Task: estimate the PBEsol result for Mg2TaPt4Si3 (P-4m2).
Answer: elastic constant C44 23.58 GPa, Poisson's ratio (Hill average) 0.402, longitudinal speed of sound in a polycrystal 4.397 km/s, transverse speed of sound in a polycrystal 1.780 km/s and elastic Debye temperature 234.7 K

Task: estimate the PET-OMat-S (machine-learned potential) result for Hf2CoRh (P4/mmm).
Answer: elastic constant C44 52.72 GPa, Poisson's ratio (Hill average) 0.370, longitudinal speed of sound in a polycrystal 4.147 km/s, transverse speed of sound in a polycrystal 1.886 km/s and elastic Debye temperature 248.4 K

Q: What does SevenNet-0 (machine-learned potential) give for SrFeHgGa2 (P4/mmm) (remark: not the ground state)?
A: The elastic constant C44 is 6.52 GPa and the Poisson's ratio (Hill average) is 0.354.

Q: What does PET-OMat-S (machine-learned potential) give for Ta2Nb2CrN5 (P-6m2)?
A: The elastic constant C44 is 130.8 GPa, the Poisson's ratio (Hill average) is 0.252, the longitudinal speed of sound in a polycrystal is 7.132 km/s, the transverse speed of sound in a polycrystal is 4.108 km/s and the elastic Debye temperature is 618.7 K.

Q: What does MACE-MPA-0 (machine-learned potential) give for Nd2InNO3 (I4mm)?
A: The elastic constant C44 is 61.94 GPa, the Poisson's ratio (Hill average) is 0.302, the longitudinal speed of sound in a polycrystal is 4.931 km/s, the transverse speed of sound in a polycrystal is 2.627 km/s and the elastic Debye temperature is 350.1 K.

Task: estimate the PET-OMAD-S+D3(BJ) (machine-learned potential) result for BiSF (P4/nmm) (on the lattice of YSF).
Answer: elastic constant C44 51.13 GPa, Poisson's ratio (Hill average) 0.342, longitudinal speed of sound in a polycrystal 5.229 km/s, transverse speed of sound in a polycrystal 2.565 km/s and elastic Debye temperature 345.2 K

Task: estimate the vdW-DF3-opt2 result for TaRuFeIn (F-43m).
Answer: elastic constant C44 110.5 GPa, Poisson's ratio (Hill average) 0.298, longitudinal speed of sound in a polycrystal 5.379 km/s, transverse speed of sound in a polycrystal 2.886 km/s and elastic Debye temperature 389.2 K

Q: What does optB86b-vdW give for VP (I4_1md)?
A: The elastic constant C44 is 121.2 GPa, the Poisson's ratio (Hill average) is 0.240, the longitudinal speed of sound in a polycrystal is 8.079 km/s, the transverse speed of sound in a polycrystal is 4.727 km/s and the elastic Debye temperature is 660.8 K.

Task: estimate the PET-OMat-S (machine-learned potential) result for Fe5AlSi4 (P4/mmm).
Answer: elastic constant C44 115.7 GPa, Poisson's ratio (Hill average) 0.262, longitudinal speed of sound in a polycrystal 7.760 km/s, transverse speed of sound in a polycrystal 4.407 km/s and elastic Debye temperature 662.2 K

Q: What does SevenNet-l3i5 (machine-learned potential) give for CaYZn2Ga2 (P-3m1)?
A: The elastic constant C44 is 21.82 GPa, the Poisson's ratio (Hill average) is 0.304, the longitudinal speed of sound in a polycrystal is 4.073 km/s, the transverse speed of sound in a polycrystal is 2.163 km/s and the elastic Debye temperature is 259.8 K.

Task: estimate the MACE-MPA-0 (machine-learned potential) result for Ga2GeN (P63/mmc).
Answer: elastic constant C44 5.99 GPa, Poisson's ratio (Hill average) 0.413, longitudinal speed of sound in a polycrystal 3.610 km/s, transverse speed of sound in a polycrystal 1.391 km/s and elastic Debye temperature 191.2 K

Task: estimate the PET-OMat-S (machine-learned potential) result for Nb2RuCu3 (P6_3/mmc) (on the lattice of Nb2RuAl3).
Answer: elastic constant C44 56.38 GPa and Poisson's ratio (Hill average) 0.421

Q: What does PET-OMat-S (machine-learned potential) give for Ba3V2O7 (I4/mmm)?
A: The elastic constant C44 is 32.90 GPa, the Poisson's ratio (Hill average) is 0.287, the longitudinal speed of sound in a polycrystal is 5.260 km/s, the transverse speed of sound in a polycrystal is 2.875 km/s and the elastic Debye temperature is 390.3 K.

Q: What does SevenNet-0 (machine-learned potential) give for CaPb2S3 (P-3m1) (on the lattice of CaSn2S3)?
A: The elastic constant C44 is 42.14 GPa, the Poisson's ratio (Hill average) is 0.307, the longitudinal speed of sound in a polycrystal is 4.046 km/s, the transverse speed of sound in a polycrystal is 2.136 km/s and the elastic Debye temperature is 244.0 K.

Task: estimate the EAM (force field) result for Ta4Co7Ag (R-3m).
Answer: elastic constant C44 52.36 GPa, Poisson's ratio (Hill average) 0.355, longitudinal speed of sound in a polycrystal 4.560 km/s, transverse speed of sound in a polycrystal 2.162 km/s and elastic Debye temperature 302.6 K

Task: estimate the PET-MAD-S 1.6 (machine-learned potential) result for MgSn2Sb2 (R-3m).
Answer: elastic constant C44 23.06 GPa, Poisson's ratio (Hill average) 0.266, longitudinal speed of sound in a polycrystal 3.516 km/s, transverse speed of sound in a polycrystal 1.986 km/s and elastic Debye temperature 215.3 K

Task: estimate the rigid-ion Morse (force field) result for Sc2MnZrO6 (R3).
Answer: elastic constant C44 87.90 GPa, Poisson's ratio (Hill average) 0.298, longitudinal speed of sound in a polycrystal 7.939 km/s, transverse speed of sound in a polycrystal 4.261 km/s and elastic Debye temperature 616.5 K

Q: What does SevenNet-0 (machine-learned potential) give for CdAl4Sb4Se (R3m)?
A: The elastic constant C44 is 14.72 GPa, the Poisson's ratio (Hill average) is 0.348, the longitudinal speed of sound in a polycrystal is 3.983 km/s, the transverse speed of sound in a polycrystal is 1.921 km/s and the elastic Debye temperature is 206.8 K.

Task: estimate the PET-OMat-S (machine-learned potential) result for Fe6PtGe (P4/mmm).
Answer: elastic constant C44 91.03 GPa, Poisson's ratio (Hill average) 0.353, longitudinal speed of sound in a polycrystal 4.444 km/s, transverse speed of sound in a polycrystal 2.119 km/s and elastic Debye temperature 306.1 K

Q: What does PET-OMAD-S (machine-learned potential) give for Pb2MgSnTe4 (R3m)?
A: The elastic constant C44 is 34.47 GPa, the Poisson's ratio (Hill average) is 0.282, the longitudinal speed of sound in a polycrystal is 3.128 km/s, the transverse speed of sound in a polycrystal is 1.725 km/s and the elastic Debye temperature is 182.3 K.

Task: estimate the PET-OMat-S (machine-learned potential) result for Ag4CuAuBi2Te8 (I-4m2).
Answer: elastic constant C44 14.36 GPa and Poisson's ratio (Hill average) 0.389

Q: What does PET-OMat-S (machine-learned potential) give for Cd3HgZn4Te8 (R3m)?
A: The elastic constant C44 is 14.56 GPa, the Poisson's ratio (Hill average) is 0.310, the longitudinal speed of sound in a polycrystal is 3.193 km/s, the transverse speed of sound in a polycrystal is 1.676 km/s and the elastic Debye temperature is 174.0 K.

Task: estimate the MACE-MPA-0 (machine-learned potential) result for FeAu4PdSb (P4/mmm) (remark: not the ground state).
Answer: elastic constant C44 29.08 GPa, highest zone-centre vibration of the computed cell 167.1 cm⁻¹, Poisson's ratio (Hill average) 0.386, longitudinal speed of sound in a polycrystal 3.123 km/s, transverse speed of sound in a polycrystal 1.346 km/s and elastic Debye temperature 169.1 K

Task: estimate the EAM (force field) result for Ti2Ni2Au (P4/mbm).
Answer: elastic constant C44 69.40 GPa, Poisson's ratio (Hill average) 0.385, longitudinal speed of sound in a polycrystal 4.250 km/s, transverse speed of sound in a polycrystal 1.841 km/s and elastic Debye temperature 249.3 K